DFT results

We ran r²SCAN+rVV10 on a surface Ni atom (bonded to H and 9 Ni, and to S of the adsorbate; 0.1 Å above the adsorbate-free surface's top heavy atom) beside reacted EtSH (split into C2H5S (on Ni) and H (on Ni)) on bare Ni(111) surface (adsorbed at an areal density of 1.20/nm²) (remark: other products may be lower) and found that its Ni–H bond length is 1.67 Å, its minimum Ni–Ni bond length is 2.43 Å, its largest bond length d(Ni–Ni) is 2.57 Å and its d(Ni–S_ads) is 2.14 Å.

When the reaction H2* → 2 H* on Si-terminated IrSi(011) (axes b < a < c) precovered with 15.3 Si per nm² (supercell area of 1.57 nm²) is calculated with rev-vdW-DF2 (remark: not checked against measurements; a stray imaginary mode, so a lower structure may lie near; the surface itself rearranges; the layer is metastable), the reaction energy E_rxn, non-interacting separate adsorbates is -1.52 eV.